Computed values

Q: What does DFT-r2SCAN give for Ga7CoLa2 (P-4m2)?
A: The n(Ga 4s) per atom summed over filled states is 1.0, the occupied Ga 4s band center relative to the Fermi level is -7.14 eV, the n(Ga 4p) per atom summed over filled states is 2.1 and the occupied Ga 4p band center relative to the Fermi level is -3.65 eV.